{"compound": "CaTc2O8", "space_group": "P-3m1", "method": "r²SCAN+D3(BJ)", "remark": "doubtful", "E_f [eV/atom]": -1.96}
{"compound": "hexagonal Co₂Si", "space_group": "P6̄2m", "method": "rMS-RPBEl", "net magnetic moment μ [μB per atom]": 0.67}
{"compound": "Pb2STe", "space_group": "R-3m", "method": "LDA", "V/N [Å3/atom]": 28.1}
{"compound": "In3GaAl2N6", "space_group": "P3m1", "system": "-2.4% biaxial strain in the (0001) plane", "method": "r²SCAN", "remark": "without LO-TO splitting", "highest Γ-point phonon frequency [1/cm]": 828}
{"compound": "tetragonal ZnTl₂", "space_group": "I4/mcm", "method": "PET-OMat-S (machine-learned potential)", "modulus of rigidity (Hill average) [GPa]": 9.36, "Young's modulus (Voigt–Reuss–Hill average) [GPa]": 25.44, "C11 [GPa]": 42.74, "C12 [GPa]": 24.99, "C13 [GPa]": 23.44, "C33 [GPa]": 42.18}
{"compound": "BaZnNiGa", "space_group": "R3m", "method": "r²SCAN", "E_f [eV/atom]": -0.30}
{"compound": "ScPtNiGa", "space_group": "P-6m2", "method": "HSE06", "V/N [Å3/atom]": 15.8}
{"compound": "Al3InP3As", "space_group": "Pmm2", "method": "r²SCAN+D3(BJ)-ATM", "static εr": 10.3}
{"compound": "trigonal ordered Mg₀.₇₅Zn₀.₂₅O", "space_group": "P3m1", "system": "+1.5% biaxial strain in the (0001) plane", "method": "PBEsol", "remark": "without LO-TO splitting", "highest Γ-point phonon frequency [1/cm]": 626}
{"compound": "SrCuYSe3", "space_group": "P21/m", "system": "on the lattice of SrCuBiSe3", "method": "revPBE0", "theoretical smallest direct gap [eV]": 2.325}
{"compound": "Ca2ZnTe3", "space_group": "P-3m1", "method": "r²SCAN+D4", "hole effective mass (harmonic mean over directions) [m_0]": 0.349}
{"compound": "BaSrSi4", "space_group": "F-43m", "method": "HSE06", "V/N [Å3/atom]": 24.3}